Computed values

[HLE17] (11-20)-oriented PtAuBi2 surface [R-3m, rhombohedral], 6.0 Å film: work function = 5.05 eV
[PET-OMat-S (machine-learned potential)] Au12Ge [Im-3, cubic], Cu-for-Au substitution (Cu_{Au}), 1 in 24: substitution energy = 0.02 eV